PBEsol run on Si(110) covered with hydrogen except at the reacting site, band of the Si-C stretch of CH3 bonded to Si (one mode per cell) at the reacting site after the step Ga(CH3)3(g) → Ga(CH3)2* + CH3* (at two bonded surface atoms (bare Si and bare Si)), A_cell = 1.3 nm² (remark: not checked against measurements; the product may have lower forms) finished: integrated IR absorption intensity per cell, polarised along the surface normal = 0.3 km/mol
rev-vdW-DF2//r²SCAN+rVV10 run on clean GaN(0001) with N adatoms, strained by −1.5% in its plane, reaction 2 N (adatoms) → N2(g) (desorption of a group V dimer) at two adatoms in neighbouring hollows (bare N and bare N), not counting the cost of moving one adatom there from the 2×2 pattern, 1.02 nm² cell (remark: not checked against measurements; a spin crossing wasn't calculated; a structure isn't fully relaxed; its electronic state is in doubt; the forward barrier counts from a state in which a bond has already changed; the path was followed in a higher electronic state) finished: activation energy from an intermediate = 2.74 eV
DD-PBE0 on HSE06 geometries run on monoclinic ZrO2 (P21/c), Pd on Zr's site, charge -1, spin 1/2, about C1 symmetry, nucleus: Pd with 6 O at 1.97 to 2.25 Å, part of the defect and with the most spin finished: net unpaired spin inside the atomic Voronoi polyhedron = 0.653 electrons
r²SCAN+rVV10 run on α-cristobalite SiO2(101) slab bearing 4.9 single silanols (≡Si-OH) per square nanometer of surface, band of the O-H stretch of hydrogen-bonded OH bonded to Si (one mode per cell) at the reacting site before the step O-Ru(EtCp)* + N2H4 → O-Ru(NHNH2)* + EtCpH (earlier: Ru(EtCp)(dmpd) binds at O-H and loses dmpd as Hdmpd; dmpd = 2,4-dimethylpentadienyl), A_cell = 1.6 nm² (remark: not checked against measurements) finished: integrated IR absorption intensity per cell, polarised along the surface normal = 20 km/mol